With MACE-MPA-0 (machine-learned potential), we obtain for the PtZrSi2 (100) surface (space group Pmn21, #31) (8.1 Å thick) a surface energy of 1.2 J/m².